Simulation summary

At the rev-vdW-DF2 level, the reaction Ru(C2H5)Cp(CO)2* → Ru(C2H5)(CO)2* + (Cp)* on Ru(0001) precovered with 10.1 H per nm² (A = 1.59 nm²) (remark: the barrier may be too high, as the path starts above the reactants' lowest state; the search may have missed a lower arrangement of the layer; DFT didn't follow the whole path) shows a TS Ru···C distance (bond cleavage) of 2.17 Å, a rigid-slab imaginary frequency at the first-order saddle point, given as a positive number of 20 cm^-1, a transition-state net Bader charge of the adsorbate of -0.72 e and a ZPE correction to Ea,fwd of -0.06 eV.